Simulation summary

[r2SCAN] HfZrIr6 [P4/mmm]: mean atomic volume = 15 A^3/atom